First-principles data

ordered Ga0.75Al0.25As (P3m1), +3.6% [0001] uniaxial strain; rev-vdW-DF2 (remark: without LO-TO splitting); highest phonon wavenumber at q = 0 (without LO–TO splitting) 339 cm-1
molybdenum disulphide, 2D slab, +0.5% in-plane uniaxial strain perpendicular to the shortest lattice vector; non-SCC DFTB+LJ (tight binding) (remark: without LO-TO splitting); highest phonon wavenumber at q = 0 (without LO–TO splitting) 726 cm-1